Simulation summary

formula & space group & case & theory & remark & surface energy per unit area [J m⁻²] \\
\hline
TaNb₂W₈ & C2/m, no. 12 & (0 0 1) slab, 13.7 Å thick film & hybrid DFT (HSE06) & doubtful: it includes the strain energy of another functional's geometry & 3.85 \\
Ca₂ZnGa₆ & C2/m, no. 12 & (1 1 0) slab, 5.0 Å thick film & hybrid DFT (HSE06) & doubtful: it includes the strain energy of another functional's geometry & 0.72 \\
Au₄Al & I4/m, no. 87 & (1 0 0) slab, 10.8 Å thick film & DFT (r2SCAN) & - & 0.94 \\
Hf3Cu4Si2 & P-62m & (10-10) surface, 10.8 Å film & hybrid DFT (HSE06) & doubtful: it includes the strain energy of another functional's geometry & 2.38 \\